DFT results

We ran r2SCAN+rVV10 on orthorhombic La2GaSe (space group Cmcm) and found that its CIELAB lightness L* is 70, its a* is -1, its b* (CIELAB color) is 5 and its chroma C* is 5. When trigonal WO3N2H4 (space group P3_221) is calculated with r2SCAN+U+rVV10, the average QTAIM atomic volume of W is 9.4 Å3, the average QTAIM atomic volume of O is 15.2 Å3, the average QTAIM atomic volume of N is 11.0 Å3 and the average QTAIM atomic volume of H is 2.7 Å3. We ran DFT (r2SCAN) on LaYZn2Ge2 (space group P63/mmc) and found that its n(Zn 3d) per atom summed over filled states is 9.9, its E_F-referenced center of mass of the occupied Zn 3d partial DOS is -7.67 eV, its n(Ge 4s) per atom summed over filled states is 1.4, its E_F-referenced center of mass of the occupied Ge 4s partial DOS is -8.72 eV, its n(Ge 4p) per atom summed over filled states is 3.5 and its E_F-referenced center of mass of the occupied Ge 4p partial DOS is -2.47 eV. We ran r2SCAN+rVV10 shifted to the HSE06 gap on monoclinic TlSrO2Br (space group P2_1/m) and found that its optical absorption edge at 1 μm⁻¹ (direct transitions only) is 3.70 eV, its computed E_onset − E_g is 0.52 eV, its optical absorption edge at 10 μm⁻¹ (direct transitions only) is 4.15 eV, its coefficient of direct absorption for 589 nm light is 0.00 per μm and its ideal solar conversion efficiency of a 0.5 micron thick PV cell without phonon-assisted absorption is 0.5 %. We ran DFT (r2SCAN) on orthorhombic AgInTiS3 (space group Cmcm) and found that its n(Ag 4d) per atom summed over filled states is 9.8, its VBM-referenced center of mass of the occupied Ag 4d partial DOS is -4.28 eV, its n(In 5s) per atom summed over filled states is 1.3, its VBM-referenced center of mass of the occupied In 5s partial DOS is -4.60 eV, its n(In 5p) per atom summed over filled states is 1.6 and its n(Ti 3d) per atom summed over filled states is 2.6. When orthorhombic La3Ni2Rh2Si4 (space group Immm) is calculated with DFT (r2SCAN), the ΔE_f is -0.89 eV/atom. When WPdB (space group Cmcm) is calculated with DFT (r2SCAN), the Im ε_inter at ħω = 0.5 eV is 37, the Im ε_inter at ħω = 0.75 eV is 38, the Im ε_inter at ħω = 1 eV is 36, the Im ε_inter at ħω = 1.25 eV is 36, the Im ε_inter at ħω = 1.5 eV is 34 and the Im ε_inter at ħω = 2 eV is 29. When monoclinic Ba8RhPt2Sb (space group P2/m) is calculated with DFT (r2SCAN), the n(Sb 5s) per atom summed over filled states is 1.9, the E_F-referenced center of mass of the occupied Sb 5s partial DOS is -8.65 eV, the n(Sb 5p) per atom summed over filled states is 4.9 and the E_F-referenced center of mass of the occupied Sb 5p partial DOS is -1.85 eV. When monoclinic LaY5P6 (space group C2/m) is calculated with DFT (r2SCAN), the reflectance at a wavelength of 450 nm is 34 %, the reflectance at a wavelength of 550 nm is 34 %, the reflectance at a wavelength of 633 nm is 36 % and the reflectance at a wavelength of 650 nm is 36 %. When ZrZn2Ga3 (space group Cmmm) is calculated with DFT (r2SCAN), the avg. Im ε_inter for λ from 800 to 2500 nm is 33. We ran DFT (r2SCAN) on La5ZnSi2 (space group I4/mcm) and found that its maximum ρλ over the transport axes is 39.4 ×10⁻¹⁶ Ω m² and its current spin polarization is -14 %. We ran r2SCAN+rVV10 on Na4BiSb3Te8 (space group R-3m) and found that its n(Bi 6s) per atom summed over filled states is 2.0, its VBM-referenced center of mass of the occupied Bi 6s partial DOS is -10.57 eV, its n(Bi 6p) per atom summed over filled states is 2.5, its n(Sb 5s) per atom summed over filled states is 2.0, its VBM-referenced center of mass of the occupied Sb 5s partial DOS is -8.38 eV and its n(Sb 5p) per atom summed over filled states is 2.6. When trigonal HfZr3C2Te2 (space group P3m1) is calculated with DFT (r2SCAN), the mean Bader charge on hafnium atoms is 1.75 e, the mean Bader charge on zirconium atoms is 1.67 e, the mean Bader charge on carbon atoms is -2.23 e and the mean Bader charge on tellurium atoms is -1.16 e. We ran r2SCAN+rVV10 on hexagonal lead monoselenide (space group P6_3mc) and found that its average QTAIM atomic volume of Pb is 26.0 Å3 and its average QTAIM atomic volume of Se is 33.1 Å3. We ran hybrid DFT (HSE06) on monoclinic C5H5Cl2CuNO (space group P2_1/c) and found that its computed bandgap energy is 3.16 eV. We ran DFT (r2SCAN) on tetragonal Y5Rh4Si10 (space group P4/mbm) and found that its mean Bader charge on yttrium atoms is 1.69 e, its mean Bader charge on rhodium atoms is -1.46 e and its mean Bader charge on silicon atoms is -0.26 e. When monoclinic TiWO4 (space group P2/m) is calculated with r2SCAN+U, the effective mass of holes at 15° to the a-axis is 1.3 m_e, the effective hole mass along a direction tilted 15° from the normal to the a–b plane is 2.3 m_e and the effective mass of holes in the b direction is 2.9 m_e. We ran r2SCAN+U shifted to the HSE06 gap on RbNiPdF6 (space group C2) and found that its static refractive index n(0) is 1.55, its high-frequency dielectric constant is 2.40, its refractive index at 589 nm is 1.58, its long-wavelength Δn is 0.082, its double refraction for 589 nm light is 0.096 and its V_d is 19. We ran r2SCAN+rVV10 on C5H11KO8S (space group P21) and found that its n(K 3p) per atom summed over filled states is 6.0, its VBM-referenced center of mass of the occupied K 3p partial DOS is -11.18 eV, its n(H 1s) per atom summed over filled states is 0.6, its VBM-referenced center of mass of the occupied H 1s partial DOS is -5.50 eV, its n(C 2p) per atom summed over filled states is 2.6 and its VBM-referenced center of mass of the occupied C 2p partial DOS is -5.20 eV. We ran r2SCAN+rVV10 on monoclinic SiBiP (space group Pc) and found that its reflectance at a wavelength of 450 nm is 42 %, its reflectance at a wavelength of 550 nm is 36 %, its reflectance at a wavelength of 633 nm is 30 % and its reflectance at a wavelength of 650 nm is 29 %. When C20H16Br2CuN8O8 (space group P-1) is calculated with hybrid DFT (HSE06), the largest magnitude of the magnetisation integrated over one Cu-centred atomic sphere is 0.74 μB. When monoclinic Sc6SnAs2Te3 (space group C2/m) is calculated with DFT (r2SCAN), the reflectance at a wavelength of 450 nm is 36 %, the reflectance at a wavelength of 550 nm is 35 %, the reflectance at a wavelength of 633 nm is 37 % and the reflectance at a wavelength of 650 nm is 38 %. When monoclinic TlGeBrF2 (space group P2_1/m) is calculated with r2SCAN+rVV10, the ΔE_f is -1.68 eV/atom. We ran hybrid DFT (HSE06) on rruffite (Ca2Cu(AsO4)2·2H2O) and found that its computed bandgap energy is 4.44 eV. When trigonal LiBiCoF6 (space group P-31c) is calculated with r2SCAN+U, the hole effective mass m_h* in the (001) plane is 18 m_e and the effective hole mass along the crystallographic c axis is 8.9 m_e. When monoclinic K2InP2S7 (space group C2/m) is calculated with r2SCAN+rVV10 shifted to the HSE06 gap, the optical absorption edge at 1 μm⁻¹ (direct transitions only) is 3.22 eV, the computed E_onset − E_g is 0.21 eV, the optical absorption edge at 10 μm⁻¹ (direct transitions only) is 4.13 eV, the coefficient of direct absorption for 589 nm light is 0.00 per μm and the ideal solar conversion efficiency of a 0.5 micron thick PV cell without phonon-assisted absorption is 2.5 %. We ran DFT (r2SCAN) on orthorhombic Sc2Ni2Sn3 (space group Cmcm) and found that its unscreened intraband plasma energy is 2.87 eV, its smallest principal Drude plasma energy ħω_p is 2.62 eV, its position of the lowest plasmon resonance is 14.66 eV, its solar energy absorption of an opaque layer is 46 %, its daylight transmittance of a 10 nm film is 26 % and its bandwidth of hyperbolic dispersion is 0.00 eV. When monoclinic ZrCo2B2 (space group P2_1/m) is calculated with DFT (r2SCAN), the ω_p is 3.21 eV, the root-mean-square Fermi velocity is 2.90 ×10⁵ m/s, the product of resistivity and mean free path is 15.2 ×10⁻¹⁶ Ω m², the ħω_p,min is 2.12 eV, the ħω_p (max) is 4.09 eV and the ρλ product along the best axis is 10.5 ×10⁻¹⁶ Ω m². We ran DFT (r2SCAN) on tetragonal Zr4NbC4 (space group I4/m) and found that its unscreened intraband plasma energy is 3.67 eV, its smallest principal Drude plasma energy ħω_p is 3.47 eV, its position of the lowest plasmon resonance is 19.95 eV, its solar energy absorption of an opaque layer is 51 %, its daylight transmittance of a 10 nm film is 33 % and its bandwidth of hyperbolic dispersion is 0.00 eV. When tetragonal SrPtZnGa2 (space group I-4m2) is calculated with DFT (r2SCAN), the n(Pt 5d) per atom summed over filled states is 9.1, the E_F-referenced center of mass of the occupied Pt 5d partial DOS is -3.30 eV, the n(Zn 3d) per atom summed over filled states is 9.9, the E_F-referenced center of mass of the occupied Zn 3d partial DOS is -7.56 eV, the n(Ga 4s) per atom summed over filled states is 1.4 and the E_F-referenced center of mass of the occupied Ga 4s partial DOS is -6.59 eV. We ran r2SCAN+rVV10 on tetragonal K5CoPoO2 (space group P4/mmm) and found that its mean Bader charge on potassium atoms is 0.77 e, its mean Bader charge on cobalt atoms is 0.27 e, its mean Bader charge on polonium atoms is -1.48 e and its mean Bader charge on oxygen atoms is -1.32 e. We ran r2SCAN+rVV10 on tetragonal PuHI (space group P4/nmm) and found that its ΔE_f is -1.01 eV/atom.